Calculated properties

Task: estimate the r2SCAN result for a neutral Ti vacancy in YTiPt₆ (P4/mmm, tetragonal) (32-atom cell).
Answer: density of states within about 0.4 eV of the Fermi level 0.622 states/eV per atom

Task: estimate the rSCAN result for a neutral Sn-on-Pd antisite (site 2 of 5) in NbPd12Sn3 (P4/mmm) (32-atom cell).
Answer: density of states within about 0.4 eV of the Fermi level 0.462 states/eV per atom

Task: estimate the PBEsol result for a neutral S vacancy in PdS (P3̄m1, trigonal) (under +2% of biaxial strain in the (0001) plane, 36-atom cell).
Answer: density of states within about 0.4 eV of the Fermi level 0.579 states/eV per atom

Q: What does HSE06 give for a Zn atom occupying an Al lattice site (site 3 of 4) in Ti₂TaAl₉ (P1̄, triclinic) (1 in 18)?
A: The density of states within about 0.4 eV of the Fermi level is 0.294 states/eV per atom.

Task: estimate the HSE06+D3(BJ) result for a P atom occupying a S lattice site in 2H-TaS₂ (1 in 16) (remark: doubtful: the cells may differ in a second way, such as a distortion that only some of them made, so their differences needn't come from the stated change).
Answer: density of states within about 0.4 eV of the Fermi level 0.475 states/eV per atom

Task: estimate the OFR2 result for α-Sn (Fd-3m).
Answer: density of states within about 0.4 eV of the Fermi level 0.077 states/eV per atom

Task: estimate the rev-vdW-DF2 result for an As atom occupying a Te lattice site (site 1 of 2) in NbW₃Se₆Te₂ (P3m1, trigonal) (1 in 6).
Answer: density of states within about 0.4 eV of the Fermi level 0.419 states/eV per atom

Task: estimate the HSE06 result for an In atom occupying a Sn lattice site in SnGe₁₁ (R3, rhombohedral) (1 in 4).
Answer: density of states within about 0.4 eV of the Fermi level 0.087 states/eV per atom

Q: What does PBEsol give for Sr2Mg4Sn3Bi (P-4m2)?
A: The density of states within about 0.4 eV of the Fermi level is 0.184 states/eV per atom.

Q: What does r2SCAN give for a neutral Pt vacancy in ZrPtIn (F4̄3m, cubic) (24-atom cell)?
A: The density of states within about 0.4 eV of the Fermi level is 1.001 states/eV per atom.

Task: estimate the HISS result for a neutral Al vacancy in Ca₅Zn₂Al (Fmmm, orthorhombic) (32-atom cell).
Answer: density of states within about 0.4 eV of the Fermi level 0.618 states/eV per atom

Task: estimate the r2SCAN-L result for a neutral Be vacancy (site 3 of 3) in Be₃Nb (R3̄m, rhombohedral) (48-atom cell).
Answer: density of states within about 0.4 eV of the Fermi level 0.362 states/eV per atom

Task: estimate the r2SCAN result for a neutral Co-on-Cu antisite in CuCoAs (P4/nmm) (24-atom cell).
Answer: density of states within about 0.4 eV of the Fermi level 0.606 states/eV per atom, spin polarisation near the Fermi level 14.05 %, net spin moment of the cell 6.059 μB and largest spin moment on one atom 1.915 μB

Task: estimate the rVV10 result for HfMoSn2Se8 (C2/m) (remark: not the ground state).
Answer: density of states within about 0.4 eV of the Fermi level 0.488 states/eV per atom, spin polarisation near the Fermi level 18.68 % and largest spin moment on one atom 0.920 μB

Task: estimate the r2SCAN+SOC result for a Ga atom occupying an Al lattice site (next to 6 Al and 6 Nb) in Nb₃Al₅ (P4/mmm, tetragonal) (1 in 20).
Answer: density of states within about 0.4 eV of the Fermi level 0.401 states/eV per atom

Task: estimate the TASK result for Se substituting for N in Mg3AuN (Pm-3m) (1 in 8).
Answer: density of states within about 0.4 eV of the Fermi level 0.283 states/eV per atom

Q: What does r2SCAN+SOC give for a Li atom occupying a Zn lattice site in LaZnSi (P6̄m2, hexagonal) (1 in 8)?
A: The density of states within about 0.4 eV of the Fermi level is 0.595 states/eV per atom.

Task: estimate the PBEsol result for a neutral Fe vacancy (site 2 of 4) in Fe₁₃Si₃ (Pm3̄m, cubic) (32-atom cell).
Answer: density of states within about 0.4 eV of the Fermi level 0.986 states/eV per atom, spin polarisation near the Fermi level 4.08 %, net spin moment of the cell 46.45 μB and largest spin moment on one atom 2.389 μB

Q: What does r2SCAN+SOC give for a neutral Zr vacancy (3-fold site) in Zr₃C₂Sn MAX phase (36-atom cell)?
A: The density of states within about 0.4 eV of the Fermi level is 0.268 states/eV per atom.

Q: What does PBEsol give for Ti4Ir27Rh (Cmmm)?
A: The density of states within about 0.4 eV of the Fermi level is 0.756 states/eV per atom.

Task: estimate the LDA result for a Te atom occupying an I lattice site in AgCu₂I₄ (I4̄, tetragonal) (1 in 20).
Answer: density of states within about 0.4 eV of the Fermi level 0.741 states/eV per atom

Task: estimate the PBEsol result for an As atom occupying a Si lattice site (12-fold site) in Ti₁₀Si₇ (P3̄1m, trigonal) (1 in 14).
Answer: density of states within about 0.4 eV of the Fermi level 0.692 states/eV per atom

Task: estimate the HSE06 result for a neutral Ta vacancy (site 2 of 5) in Zr3Ta5C8 (Cm) (48-atom cell).
Answer: density of states within about 0.4 eV of the Fermi level 0.196 states/eV per atom

Q: What does r2SCAN-L give for Sn substituting for Hf (site 2 of 2) in Hf5NbN6 (R32) (10% Sn)?
A: The density of states within about 0.4 eV of the Fermi level is 0.304 states/eV per atom.